{"formula": "amorphous Ga-Zn-O with Ga:Zn = 5:1", "case": "O atom (bonded to 3 Ga at 1.89 to 1.94 Å), quenched sample no. 7, free of defects", "xc": "r2SCAN meta-GGA", "remark": "such values missed their lab check; a learned potential made the glass", "¹⁷O quadrupole coupling C_Q (eQV_zz/h) [MHz]": 6.94, "EFG asymmetry parameter η": 0.12}
{"formula": "amorphous In-Ga-Zn oxide (In:Ga:Zn = 3:2:1)", "case": "O atom (neighbours Ga at 1.86 Å (which has 4 O), Zn at 1.92 Å (4 O), In at 2.15 Å (5 O); 2.91 Å from the defect) at an O vacancy (charge 0; the missing O was bonded to 3 In; nearest metals In at 1.7 Å, In at 2.0 Å, In at 2.3 Å, Ga at 3.0 Å and Ga at 3.5 Å)", "xc": "r2SCAN meta-GGA", "remark": "such values missed their lab check; a learned potential made the glass", "¹⁷O quadrupole coupling C_Q (eQV_zz/h) [MHz]": 5.16, "EFG asymmetry parameter η": 0.34}